Relaxed structures from a DFT study of the reaction Si-O-H* + GaMe3 → Si-O-GaMe2* + CH4 (next cycle's ligand exchange; following O-H* + SiCl4 → O-SiCl3* + HCl and then O-SiCl3* + H2O → O-SiCl2(OH)* + HCl and then O-SiCl2(OH)* + H2O → O-SiCl(OH)2* + HCl and then O-SiCl(OH)2* + H2O → O-Si(OH)3* + HCl; the grafted Si is bonded to one O of the surface) on α-cristobalite SiO2(101) with 4.9 single silanols per nm²

They can include metastable forms, forms that only their symmetry keeps from distorting, and reference structures, such as a clean host or a free molecule. Many lattices were held, and may come from another functional. Learned potentials proposed many of the starting structures, and made any amorphous part.

A slab (3 C, 1 Ga, 27 H, 67 O and 33 Si atoms), relaxed in r2SCAN+rVV10 with the first 40 atoms held:
131
Lattice="12.8567 0 0 -2.0524 12.6918 0 0 0 27.5" pbc="T T F"
H 7.08 2.814 6
H 3.353 5.987 6
H -0.375 9.16 6
H 8.755 12.333 6
H 1.73 0.184 6.474
H 10.859 3.357 6.474
H 7.132 6.53 6.474
H 3.405 9.703 6.474
O 5.86 1.102 7.332
O 2.133 4.275 7.332
O 11.262 7.448 7.332
O 7.535 10.621 7.332
Si 6.589 2.542 7.355
Si 2.862 5.715 7.355
Si -0.866 8.888 7.355
Si 8.264 12.061 7.355
Si 2.254 0.294 7.843
O 9.266 0.518 7.774
Si 11.383 3.467 7.843
O 5.539 3.691 7.774
Si 7.656 6.64 7.843
O 1.812 6.864 7.774
Si 3.929 9.813 7.843
O 10.942 10.037 7.774
O 0 2.816 7.898
O 9.129 5.989 7.898
O 5.402 9.162 7.898
O 1.675 12.335 7.898
Si 5.232 0.017 8.345
O 2.383 1.84 8.29
Si 1.505 3.19 8.345
O 11.512 5.013 8.29
Si 10.634 6.363 8.345
O 7.785 8.186 8.29
Si 6.907 9.536 8.345
O 4.058 11.358 8.29
O 7.806 2.577 8.414
O 4.078 5.75 8.414
O 0.351 8.923 8.414
O 9.48 12.096 8.414
Si 9.105 1.717 8.85
Si 5.382 4.896 8.846
Si 10.775 11.239 8.839
O 10.409 2.672 8.867
O 6.682 5.853 8.864
Si 1.651 8.064 8.854
O 2.95 9.026 8.866
O -0.772 12.189 8.87
O 5.218 0.617 9.849
O 1.548 3.802 9.841
O 10.659 7.01 9.824
O 6.943 10.194 9.819
O 8.901 1.119 10.336
O 5.222 4.315 10.342
O 1.485 7.465 10.345
O 10.526 10.645 10.314
O 5.496 8.518 11.201
Si 4.649 0.432 11.347
O 0.154 2.15 11.33
Si 0.927 3.569 11.31
O 9.319 5.305 11.278
Si 10.047 6.749 11.294
Si 6.303 9.917 11.269
O 1.798 11.722 11.464
O -0.1 4.765 11.647
O 3.663 1.654 11.723
O 9.011 7.928 11.67
O 5.287 11.113 11.658
Si 9.481 1.299 11.838
Si 5.786 4.554 11.842
Si -1.749 10.812 11.808
Si 2.008 7.658 11.868
O -0.289 10.127 11.882
O 10.948 0.639 11.966
O 7.235 3.883 12.054
O 3.485 7.042 12.079
O 9.624 2.859 12.217
O 5.923 6.122 12.197
O 2.122 9.228 12.237
O -1.56 12.365 12.216
Si 5.024 7.455 12.335
O 5.879 0.486 12.399
Si 12.469 1.024 12.359
O 2.1 3.621 12.429
Si 8.78 4.231 12.371
O 11.24 6.793 12.385
O 7.463 9.9 12.393
Si 1.192 10.535 12.376
O 8.472 0.529 12.845
Si 3.467 2.849 12.804
O 4.733 3.839 12.833
Si -0.317 5.916 12.77
O 0.976 6.881 12.839
Si 8.806 9.089 12.788
O 10.086 10.079 12.817
Si 5.115 12.274 12.769
O 5.225 8.139 13.801
O -0.244 1.61 13.868
O 8.926 4.824 13.87
O 1.146 10.961 13.927
H 9.823 4.939 14.21
O -0.673 5.24 14.209
H 6.083 8 14.223
O 4.782 11.618 14.232
O 3.276 2.281 14.32
O 8.525 8.487 14.264
H -0.214 4.426 14.445
H 5.005 10.686 14.354
H 0.139 1 14.515
H -1.14 8.614 14.452
H 4.034 1.817 14.716
H 9.308 8.282 14.797
H 2.184 1.102 14.946
H 2.347 8.484 14.928
H 3.275 12.299 15.125
O 1.895 0.228 15.294
Si 1.067 11.856 15.255
O 4.497 0.012 15.443
H 2.013 6.862 15.515
C -1.302 8.476 15.524
H 11.102 7.488 15.681
C 2.08 7.911 15.82
H 10.865 9.248 15.883
H 2.899 8.002 16.539
O 0.805 10.756 16.453
Ga 0.379 8.54 16.58
H 0.65 11.096 17.34
C 0.151 8.672 18.54
H -0.683 9.325 18.817
H -0.066 7.687 18.967
H 1.059 9.035 19.033

A slab (3 C, 1 Ga, 27 H, 67 O and 33 Si atoms), relaxed in r2SCAN+rVV10 with the first 40 atoms held:
131
Lattice="12.8567 0 0 -2.0524 12.6918 0 0 0 27.5" pbc="T T F"
H 7.08 2.814 6
H 3.353 5.987 6
H -0.375 9.16 6
H 8.755 12.333 6
H 1.73 0.184 6.474
H 10.859 3.357 6.474
H 7.132 6.53 6.474
H 3.405 9.703 6.474
O 5.86 1.102 7.332
O 2.133 4.275 7.332
O 11.262 7.448 7.332
O 7.535 10.621 7.332
Si 6.589 2.542 7.355
Si 2.862 5.715 7.355
Si -0.866 8.888 7.355
Si 8.264 12.061 7.355
Si 2.254 0.294 7.843
O 9.266 0.518 7.774
Si 11.383 3.467 7.843
O 5.539 3.691 7.774
Si 7.656 6.64 7.843
O 1.812 6.864 7.774
Si 3.929 9.813 7.843
O 10.942 10.037 7.774
O 0 2.816 7.898
O 9.129 5.989 7.898
O 5.402 9.162 7.898
O 1.675 12.335 7.898
Si 5.232 0.017 8.345
O 2.383 1.84 8.29
Si 1.505 3.19 8.345
O 11.512 5.013 8.29
Si 10.634 6.363 8.345
O 7.785 8.186 8.29
Si 6.907 9.536 8.345
O 4.058 11.358 8.29
O 7.806 2.577 8.414
O 4.078 5.75 8.414
O 0.351 8.923 8.414
O 9.48 12.096 8.414
Si 5.383 4.895 8.847
Si 10.774 11.239 8.841
Si 9.105 1.717 8.85
O 10.409 2.672 8.867
O 6.681 5.854 8.864
Si 1.651 8.064 8.854
O 2.951 9.024 8.866
O -0.773 12.188 8.87
O 5.225 0.627 9.844
O 1.548 3.796 9.843
O 10.666 7.011 9.825
O 6.939 10.201 9.815
O 8.899 1.123 10.337
O 5.227 4.312 10.342
O 1.486 7.469 10.35
O 10.511 10.64 10.312
O 5.497 8.53 11.204
Si 4.648 0.444 11.34
Si 0.938 3.567 11.318
O 9.32 5.303 11.267
Si 10.05 6.745 11.29
Si 6.298 9.933 11.265
O 0.153 2.157 11.353
O 1.793 11.735 11.435
O -0.081 4.781 11.641
O 3.667 1.67 11.712
O 9.01 7.921 11.666
O 5.283 11.125 11.657
Si 9.479 1.302 11.84
Si 5.78 4.556 11.846
Si 11.105 10.806 11.801
Si 2.005 7.68 11.871
O -0.29 10.125 11.854
O 10.945 0.643 11.964
O 7.235 3.898 12.067
O 3.48 7.063 12.096
O 9.623 2.863 12.221
O 5.917 6.128 12.184
O 2.116 9.248 12.239
O -1.572 12.357 12.21
Si 5.025 7.463 12.334
O 5.873 0.491 12.397
Si 12.466 1.02 12.373
O 2.108 3.629 12.437
Si 8.783 4.236 12.37
O 11.238 6.788 12.393
O 7.47 9.921 12.379
Si 1.182 10.562 12.365
O 8.466 0.537 12.845
Si 3.47 2.843 12.82
O 4.73 3.848 12.838
Si -0.308 5.921 12.767
Si 8.797 9.089 12.771
O 10.096 10.053 12.819
Si 5.108 12.283 12.774
O 0.969 6.913 12.855
O 5.239 8.135 13.805
O 12.596 1.581 13.889
O 8.959 4.845 13.863
O 1.113 10.985 13.905
H 9.862 4.872 14.208
O -0.65 5.235 14.207
H 6.119 8.033 14.193
O 8.458 8.485 14.24
O 4.782 11.628 14.235
O 3.275 2.264 14.321
H -0.193 4.414 14.425
H 5.04 10.709 14.373
H 0.17 0.979 14.518
H -1.371 8.626 14.454
H 3.973 1.69 14.701
H 9.175 8.065 14.729
H 2.138 1.068 14.947
H 2.926 8.416 15.064
H 3.196 12.33 15.165
O 1.823 0.201 15.276
Si 1 11.817 15.32
O 4.409 0.051 15.429
C -1.221 8.468 15.527
H 2.198 6.936 15.704
H 11.438 7.418 15.757
C 2.322 8.006 15.878
Ga 0.624 8.937 15.948
H 10.953 9.119 16.077
O 0.796 10.711 16.443
H 2.872 8.161 16.81
H 0.274 7.498 18.158
H 0.362 9.275 18.491
C 0.128 8.289 18.898
H -0.909 8.278 19.228
H 0.791 8.096 19.741

A slab (3 C, 1 Ga, 27 H, 67 O and 33 Si atoms), relaxed in r2SCAN+rVV10 with the first 40 atoms held:
131
Lattice="12.8567 0 0 -2.0524 12.6918 0 0 0 27.5" pbc="T T F"
H 7.08 2.814 6
H 3.353 5.987 6
H -0.375 9.16 6
H 8.755 12.333 6
H 1.73 0.184 6.474
H 10.859 3.357 6.474
H 7.132 6.53 6.474
H 3.405 9.703 6.474
O 5.86 1.102 7.332
O 2.133 4.275 7.332
O 11.262 7.448 7.332
O 7.535 10.621 7.332
Si 6.589 2.542 7.355
Si 2.862 5.715 7.355
Si -0.866 8.888 7.355
Si 8.264 12.061 7.355
Si 2.254 0.294 7.843
O 9.266 0.518 7.774
Si 11.383 3.467 7.843
O 5.539 3.691 7.774
Si 7.656 6.64 7.843
O 1.812 6.864 7.774
Si 3.929 9.813 7.843
O 10.942 10.037 7.774
O 0 2.816 7.898
O 9.129 5.989 7.898
O 5.402 9.162 7.898
O 1.675 12.335 7.898
Si 5.232 0.017 8.345
O 2.383 1.84 8.29
Si 1.505 3.19 8.345
O 11.512 5.013 8.29
Si 10.634 6.363 8.345
O 7.785 8.186 8.29
Si 6.907 9.536 8.345
O 4.058 11.358 8.29
O 7.806 2.577 8.414
O 4.078 5.75 8.414
O 0.351 8.923 8.414
O 9.48 12.096 8.414
Si 9.103 1.718 8.849
Si 5.383 4.896 8.848
O 10.41 2.669 8.868
O 6.682 5.853 8.864
Si 1.651 8.064 8.855
O 2.952 9.023 8.866
Si 10.774 11.237 8.85
O -0.772 12.187 8.87
O 5.235 0.622 9.845
O 1.541 3.804 9.841
O 10.681 7.015 9.818
O 6.938 10.197 9.817
O 8.873 1.139 10.337
O 5.227 4.324 10.35
O 1.473 7.47 10.348
O 10.519 10.663 10.336
O 9.32 5.27 11.208
O 5.504 8.504 11.195
Si 4.635 0.407 11.326
O 0.182 2.096 11.288
Si 0.922 3.536 11.306
Si 10.046 6.716 11.265
Si 6.296 9.913 11.264
O 1.786 11.691 11.384
O 8.982 7.874 11.627
O 3.646 1.629 11.69
O -0.122 4.716 11.66
O 5.272 11.099 11.657
Si 9.444 1.304 11.842
O 10.908 0.638 11.946
Si 5.761 4.553 11.863
Si 1.976 7.658 11.878
O -0.316 10.152 11.931
Si 11.065 10.797 11.852
O 7.225 3.919 12.093
O 3.462 7.062 12.091
O 5.879 6.119 12.238
Si 12.424 1.038 12.35
O 9.592 2.858 12.256
Si 4.999 7.47 12.343
O 2.073 9.222 12.267
O -1.653 12.341 12.314
O 5.842 0.444 12.406
O 2.092 3.589 12.426
Si 8.781 4.251 12.355
O 11.216 6.752 12.38
O 7.469 9.906 12.376
Si 1.18 10.559 12.372
O 8.434 0.531 12.842
Si 3.451 2.801 12.796
O 4.716 3.799 12.832
Si -0.338 5.877 12.773
O 0.955 6.847 12.836
Si 8.766 9.017 12.756
O 10.062 9.983 12.83
Si 5.093 12.254 12.773
O 12.545 1.775 13.789
O 9.005 4.941 13.814
O 5.2 8.181 13.798
O 1.21 11.089 13.883
H 9.911 4.907 14.157
O -0.726 5.225 14.213
H 6.097 8.132 14.162
O 8.391 8.324 14.181
O 4.804 11.594 14.241
O 3.251 2.189 14.29
H 4.944 10.642 14.33
H 8.765 7.453 14.36
H -0.22 4.471 14.538
H 12.294 1.268 14.575
H 4.003 1.715 14.696
H 2.131 1.009 14.977
H 10.033 11.721 15.019
H 3.346 12.351 15.159
Si 1.176 11.804 15.322
O 1.961 0.16 15.446
O 4.558 0.048 15.47
H 10.914 0.254 15.554
C 9.671 12.285 15.886
H 0.99 2.817 15.976
O 1 10.64 16.42
H 9.205 11.554 16.555
Ga 0.353 0.476 16.884
C 0.465 2.457 16.868
H 12.323 2.906 16.872
H 0.682 10.89 17.294
H 1.005 2.837 17.739
H -1.064 11.095 18.331
C -0.964 12.181 18.43
H 0.082 12.442 18.63
H -1.52 12.459 19.332

A slab (3 C, 1 Ga, 27 H, 67 O and 33 Si atoms), relaxed in r2SCAN+rVV10 with the first 40 atoms held:
131
Lattice="12.8567 0 0 -2.0524 12.6918 0 0 0 27.5" pbc="T T F"
H 7.08 2.814 6
H 3.353 5.987 6
H -0.375 9.16 6
H 8.755 12.333 6
H 1.73 0.184 6.474
H 10.859 3.357 6.474
H 7.132 6.53 6.474
H 3.405 9.703 6.474
O 5.86 1.102 7.332
O 2.133 4.275 7.332
O 11.262 7.448 7.332
O 7.535 10.621 7.332
Si 6.589 2.542 7.355
Si 2.862 5.715 7.355
Si -0.866 8.888 7.355
Si 8.264 12.061 7.355
Si 2.254 0.294 7.843
O 9.266 0.518 7.774
Si 11.383 3.467 7.843
O 5.539 3.691 7.774
Si 7.656 6.64 7.843
O 1.812 6.864 7.774
Si 3.929 9.813 7.843
O 10.942 10.037 7.774
O 0 2.816 7.898
O 9.129 5.989 7.898
O 5.402 9.162 7.898
O 1.675 12.335 7.898
Si 5.232 0.017 8.345
O 2.383 1.84 8.29
Si 1.505 3.19 8.345
O 11.512 5.013 8.29
Si 10.634 6.363 8.345
O 7.785 8.186 8.29
Si 6.907 9.536 8.345
O 4.058 11.358 8.29
O 7.806 2.577 8.414
O 4.078 5.75 8.414
O 0.351 8.923 8.414
O 9.48 12.096 8.414
Si 9.103 1.718 8.848
Si 5.383 4.896 8.849
Si 10.774 11.238 8.85
O 10.41 2.669 8.868
O 6.682 5.853 8.864
Si 1.651 8.063 8.855
O 2.952 9.023 8.866
O -0.772 12.187 8.869
O 5.234 0.622 9.845
O 1.544 3.806 9.839
O 10.679 7.014 9.819
O 6.937 10.195 9.818
O 8.869 1.138 10.336
O 5.227 4.322 10.35
O 1.473 7.469 10.348
O 10.521 10.662 10.336
O 9.32 5.267 11.21
O 5.506 8.501 11.198
Si 4.637 0.404 11.327
O 0.187 2.091 11.279
Si 0.923 3.532 11.303
Si 10.047 6.713 11.267
Si 6.298 9.911 11.265
O 1.793 11.686 11.386
O 8.983 7.87 11.632
O 3.644 1.623 11.694
O -0.125 4.71 11.657
O 5.273 11.095 11.661
Si 9.445 1.301 11.84
O 10.909 0.635 11.937
Si 5.761 4.55 11.863
Si 1.976 7.653 11.879
O -0.313 10.153 11.931
Si 11.068 10.797 11.851
O 7.226 3.915 12.093
O 3.462 7.058 12.089
O 5.879 6.115 12.239
Si 12.423 1.037 12.342
O 9.594 2.854 12.255
Si 5 7.466 12.344
O 2.073 9.216 12.273
O -1.651 12.342 12.314
O 5.845 0.445 12.405
O 2.091 3.586 12.425
Si 8.781 4.246 12.356
O 11.218 6.748 12.38
O 7.471 9.904 12.377
Si 1.184 10.556 12.376
O 8.438 0.527 12.843
Si 3.45 2.798 12.797
O 4.716 3.795 12.831
Si -0.338 5.869 12.772
O 0.956 6.838 12.835
Si 8.769 9.017 12.758
O 10.066 9.981 12.828
Si 5.095 12.253 12.775
O 12.537 1.785 13.776
O 9.005 4.934 13.816
O 5.198 8.175 13.801
O 1.214 11.088 13.886
H 9.913 4.905 14.155
O -0.725 5.212 14.209
H 6.095 8.128 14.165
O 8.396 8.329 14.186
O 4.804 11.597 14.244
O 3.247 2.193 14.293
H 4.941 10.645 14.335
H 8.771 7.459 14.368
H -0.241 4.435 14.515
H 12.266 1.289 14.563
H 3.998 1.72 14.701
H 10.079 11.665 14.926
H 2.127 1.014 14.971
H 3.34 12.356 15.16
Si 1.171 11.807 15.322
H 10.898 0.142 15.442
O 1.955 0.164 15.438
O 4.553 0.052 15.472
C 9.673 12.202 15.789
H 0.981 2.801 16.011
O 0.988 10.649 16.424
H 9.222 11.445 16.439
H 12.21 2.847 16.703
Ga 0.298 0.437 16.827
C 0.355 2.421 16.825
H 0.654 10.901 17.291
H 0.768 2.808 17.76
H -1.11 11.079 18.306
C -1.036 12.168 18.397
H -0.002 12.453 18.622
H -1.622 12.443 19.281

A slab (3 C, 1 Ga, 27 H, 67 O and 33 Si atoms), relaxed in r2SCAN+rVV10 with the first 40 atoms held:
131
Lattice="12.8567 0 0 -2.0524 12.6918 0 0 0 27.5" pbc="T T F"
H 7.08 2.814 6
H 3.353 5.987 6
H -0.375 9.16 6
H 8.755 12.333 6
H 1.73 0.184 6.474
H 10.859 3.357 6.474
H 7.132 6.53 6.474
H 3.405 9.703 6.474
O 5.86 1.102 7.332
O 2.133 4.275 7.332
O 11.262 7.448 7.332
O 7.535 10.621 7.332
Si 6.589 2.542 7.355
Si 2.862 5.715 7.355
Si -0.866 8.888 7.355
Si 8.264 12.061 7.355
Si 2.254 0.294 7.843
O 9.266 0.518 7.774
Si 11.383 3.467 7.843
O 5.539 3.691 7.774
Si 7.656 6.64 7.843
O 1.812 6.864 7.774
Si 3.929 9.813 7.843
O 10.942 10.037 7.774
O 0 2.816 7.898
O 9.129 5.989 7.898
O 5.402 9.162 7.898
O 1.675 12.335 7.898
Si 5.232 0.017 8.345
O 2.383 1.84 8.29
Si 1.505 3.19 8.345
O 11.512 5.013 8.29
Si 10.634 6.363 8.345
O 7.785 8.186 8.29
Si 6.907 9.536 8.345
O 4.058 11.358 8.29
O 7.806 2.577 8.414
O 4.078 5.75 8.414
O 0.351 8.923 8.414
O 9.48 12.096 8.414
Si 5.384 4.898 8.844
Si 10.773 11.236 8.847
Si 9.106 1.718 8.855
O 10.41 2.673 8.866
O 6.682 5.855 8.863
Si 1.651 8.063 8.853
O 2.95 9.025 8.865
O -0.774 12.187 8.87
O 1.531 3.796 9.842
O 10.681 7.02 9.815
O 6.951 10.207 9.81
O 5.195 0.619 9.852
O 5.238 4.325 10.344
O 1.482 7.456 10.34
O 10.512 10.636 10.321
O 8.909 1.148 10.356
O 9.32 5.293 11.222
O 5.469 8.56 11.185
O 0.144 2.137 11.347
Si 0.902 3.563 11.309
Si 10.044 6.74 11.264
Si 6.292 9.95 11.252
Si 4.616 0.447 11.352
O 1.748 11.748 11.468
O -0.125 4.768 11.634
O 8.978 7.902 11.612
O 5.288 11.158 11.618
O 3.651 1.687 11.742
Si 5.78 4.603 11.845
Si 11.071 10.783 11.83
Si 9.463 1.326 11.871
Si 1.99 7.67 11.865
O -0.316 10.122 11.906
O 10.926 0.673 12.028
O 7.227 3.944 12.101
O 3.472 7.067 12.093
O 5.918 6.176 12.176
O 2.1 9.243 12.211
O -1.616 12.335 12.242
O 9.595 2.885 12.273
Si 5.006 7.501 12.326
O 5.849 0.49 12.401
Si 12.462 1.022 12.399
O 2.077 3.639 12.422
Si 8.782 4.275 12.371
O 11.213 6.793 12.381
O 7.457 9.926 12.373
Si 1.166 10.546 12.386
Si 8.759 9.039 12.746
Si 3.457 2.898 12.804
O 4.706 3.911 12.823
Si -0.336 5.919 12.758
O 0.958 6.886 12.834
O 10.054 10.007 12.825
Si 5.092 12.287 12.757
O 8.436 0.554 12.86
O 8.999 4.973 13.827
O 5.219 8.19 13.789
O -0.207 1.597 13.902
O 1.162 10.954 13.934
H 6.118 8.135 14.148
H 9.899 4.924 14.183
O -0.713 5.245 14.192
O 8.38 8.34 14.167
O 4.758 11.573 14.193
O 3.307 2.378 14.341
H 8.758 7.471 14.349
H 4.994 10.642 14.296
H 0.319 1.041 14.502
H -0.194 4.492 14.494
H 6.261 2.248 14.799
H 2.396 1.144 14.925
H 4.118 2.414 14.878
H 3.295 12.082 15.054
O 1.993 0.296 15.232
Si 1.043 11.799 15.299
O 2.529 12.496 15.512
H 5.413 3.498 15.739
C 6.037 2.598 15.814
H 6.993 2.943 16.223
O 0.659 10.738 16.454
H 5.509 12.448 16.943
Ga 5.39 1.144 17.027
H 0.407 11.09 17.311
H 2.894 1.78 17.446
C 4.735 12.621 17.695
H 4.317 11.654 17.989
C 3.726 1.416 18.055
H 7.276 0.355 18.577
H 3.405 0.498 18.56
H 3.9 2.16 18.839

A slab (3 C, 1 Ga, 27 H, 67 O and 33 Si atoms), relaxed in r2SCAN+rVV10 with the first 40 atoms held:
131
Lattice="12.8567 0 0 -2.0524 12.6918 0 0 0 27.5" pbc="T T F"
H 7.08 2.814 6
H 3.353 5.987 6
H -0.375 9.16 6
H 8.755 12.333 6
H 1.73 0.184 6.474
H 10.859 3.357 6.474
H 7.132 6.53 6.474
H 3.405 9.703 6.474
O 5.86 1.102 7.332
O 2.133 4.275 7.332
O 11.262 7.448 7.332
O 7.535 10.621 7.332
Si 6.589 2.542 7.355
Si 2.862 5.715 7.355
Si -0.866 8.888 7.355
Si 8.264 12.061 7.355
Si 2.254 0.294 7.843
O 9.266 0.518 7.774
Si 11.383 3.467 7.843
O 5.539 3.691 7.774
Si 7.656 6.64 7.843
O 1.812 6.864 7.774
Si 3.929 9.813 7.843
O 10.942 10.037 7.774
O 0 2.816 7.898
O 9.129 5.989 7.898
O 5.402 9.162 7.898
O 1.675 12.335 7.898
Si 5.232 0.017 8.345
O 2.383 1.84 8.29
Si 1.505 3.19 8.345
O 11.512 5.013 8.29
Si 10.634 6.363 8.345
O 7.785 8.186 8.29
Si 6.907 9.536 8.345
O 4.058 11.358 8.29
O 7.806 2.577 8.414
O 4.078 5.75 8.414
O 0.351 8.923 8.414
O 9.48 12.096 8.414
Si 5.383 4.896 8.846
Si 10.775 11.24 8.839
Si 9.105 1.717 8.851
O 10.409 2.671 8.867
O 6.681 5.853 8.864
Si 1.652 8.064 8.854
O 2.951 9.027 8.866
O -0.772 12.189 8.87
O 5.218 0.62 9.848
O 1.55 3.803 9.84
O 10.661 7.01 9.824
O 6.943 10.192 9.82
O 8.899 1.118 10.337
O 5.222 4.315 10.342
O 1.486 7.466 10.345
O 10.523 10.646 10.313
O 5.489 8.523 11.204
Si 4.651 0.437 11.347
O 0.152 2.154 11.33
Si 0.927 3.572 11.308
O 9.314 5.309 11.277
Si 10.046 6.75 11.293
Si 6.304 9.918 11.271
O 1.798 11.728 11.463
O -0.098 4.773 11.639
O 3.664 1.659 11.723
O 9.013 7.933 11.667
O 5.291 11.118 11.657
Si 9.481 1.303 11.838
Si 5.784 4.557 11.842
Si 11.106 10.816 11.805
Si 2.006 7.662 11.869
O -0.29 10.131 11.873
O 10.947 0.641 11.965
O 7.232 3.888 12.058
O 3.482 7.046 12.081
O 9.623 2.863 12.215
O 5.919 6.126 12.195
O 2.118 9.234 12.234
O -1.561 12.369 12.212
Si 5.021 7.459 12.338
O 5.882 0.49 12.397
Si 12.468 1.027 12.358
O 2.099 3.624 12.428
Si 8.778 4.234 12.372
O 11.237 6.79 12.387
O 7.462 9.898 12.396
Si 1.188 10.541 12.372
O 8.473 0.533 12.847
Si 3.465 2.852 12.805
O 4.729 3.846 12.832
Si -0.318 5.916 12.768
O 0.971 6.887 12.838
Si 8.808 9.09 12.788
O 10.085 10.084 12.815
Si 5.117 12.277 12.77
O 5.222 8.141 13.804
O -0.244 1.611 13.867
O 8.927 4.825 13.872
O 1.135 10.967 13.923
H 9.824 4.931 14.214
O -0.67 5.23 14.203
H 6.074 7.992 14.234
O 4.781 11.623 14.233
O 3.275 2.285 14.321
O 8.536 8.486 14.265
H -0.212 4.414 14.433
H -1.113 8.654 14.448
H 5.007 10.692 14.361
H 0.142 1.002 14.513
H 4.032 1.816 14.715
H 9.323 8.274 14.79
H 2.393 8.55 14.874
H 2.183 1.11 14.956
H 3.276 12.303 15.115
O 1.895 0.235 15.303
Si 1.066 11.862 15.252
O 4.497 0.02 15.43
H 2.114 6.915 15.456
C -1.255 8.467 15.516
H 11.178 7.462 15.636
C 2.15 7.964 15.765
H 10.899 9.205 15.917
H 2.972 8.078 16.478
Ga 0.441 8.539 16.549
O 0.815 10.762 16.452
H 0.659 11.099 17.34
C 0.238 8.627 18.515
H -0.595 9.271 18.817
H 0.029 7.633 18.923
H 1.149 8.985 19.005

A slab (2 C, 1 Ga, 23 H, 67 O and 33 Si atoms), relaxed in r2SCAN+rVV10 with the first 40 atoms held:
126
Lattice="12.8567 0 0 -2.0524 12.6918 0 0 0 27.5" pbc="T T F"
H 7.08 2.814 6
H 3.353 5.987 6
H -0.375 9.16 6
H 8.755 12.333 6
H 1.73 0.184 6.474
H 10.859 3.357 6.474
H 7.132 6.53 6.474
H 3.405 9.703 6.474
O 5.86 1.102 7.332
O 2.133 4.275 7.332
O 11.262 7.448 7.332
O 7.535 10.621 7.332
Si 6.589 2.542 7.355
Si 2.862 5.715 7.355
Si -0.866 8.888 7.355
Si 8.264 12.061 7.355
Si 2.254 0.294 7.843
O 9.266 0.518 7.774
Si 11.383 3.467 7.843
O 5.539 3.691 7.774
Si 7.656 6.64 7.843
O 1.812 6.864 7.774
Si 3.929 9.813 7.843
O 10.942 10.037 7.774
O 0 2.816 7.898
O 9.129 5.989 7.898
O 5.402 9.162 7.898
O 1.675 12.335 7.898
Si 5.232 0.017 8.345
O 2.383 1.84 8.29
Si 1.505 3.19 8.345
O 11.512 5.013 8.29
Si 10.634 6.363 8.345
O 7.785 8.186 8.29
Si 6.907 9.536 8.345
O 4.058 11.358 8.29
O 7.806 2.577 8.414
O 4.078 5.75 8.414
O 0.351 8.923 8.414
O 9.48 12.096 8.414
Si 9.105 1.72 8.849
Si 5.383 4.896 8.849
Si 10.772 11.235 8.848
O 10.411 2.671 8.868
O 6.683 5.853 8.863
Si 1.65 8.065 8.856
O 2.953 9.023 8.866
O -0.774 12.186 8.87
O 1.546 3.796 9.842
O 10.689 7.018 9.816
O 6.957 10.203 9.812
O 5.205 0.609 9.853
O 8.883 1.152 10.345
O 10.505 10.631 10.319
O 5.233 4.336 10.356
O 1.475 7.481 10.353
O 9.351 5.261 11.209
O 5.518 8.502 11.171
Si 0.949 3.553 11.322
Si 10.062 6.714 11.263
Si 6.316 9.905 11.252
Si 4.639 0.423 11.356
O 0.203 2.12 11.356
O 1.786 11.719 11.484
O 8.985 7.863 11.624
O 5.281 11.085 11.637
O 3.679 1.657 11.747
O -0.098 4.741 11.652
Si 9.481 1.312 11.841
Si 11.082 10.766 11.822
O 10.948 0.662 11.925
Si 5.776 4.573 11.865
Si 1.987 7.678 11.88
O -0.303 10.111 11.871
O 7.241 3.934 12.084
O 3.472 7.071 12.078
O 5.901 6.141 12.241
O -1.612 12.316 12.247
O 9.601 2.86 12.284
Si 5.007 7.482 12.328
O 2.094 9.238 12.279
O 5.898 0.465 12.381
Si 12.465 1.005 12.373
O 2.127 3.639 12.428
Si 8.794 4.256 12.36
O 11.231 6.769 12.379
O 7.482 9.899 12.371
Si 1.156 10.55 12.417
Si 8.781 9.01 12.75
Si 5.133 12.261 12.726
O 8.49 0.501 12.835
Si 3.473 2.841 12.845
Si -0.32 5.896 12.766
O 0.968 6.871 12.846
O 10.077 9.977 12.823
O 4.741 3.84 12.851
O 9.006 4.967 13.813
O 5.194 8.227 13.772
O 12.554 1.569 13.889
O 1.068 10.984 13.95
H 9.906 4.918 14.171
O -0.704 5.229 14.203
H 6.084 8.175 14.151
O 8.414 8.317 14.178
H 4.841 10.582 14.221
O 4.882 11.551 14.201
O 3.265 2.288 14.346
H 8.732 7.416 14.317
H 0.153 0.972 14.508
H -0.208 4.453 14.486
H 3.915 1.629 14.714
H 6.727 2.074 14.704
H 2.061 1.109 14.956
O 1.767 0.211 15.213
O 4.409 0.135 15.34
Si 1.033 11.922 15.285
H 8.138 1.545 15.64
C 7.049 1.63 15.651
Ga 4.126 12.602 15.942
H 6.77 2.323 16.45
O 0.939 10.949 16.582
H 3.748 10.252 16.83
H 0.096 10.539 16.782
C 4.295 11.126 17.195
H 5.342 10.855 17.348
H 3.866 11.395 18.163
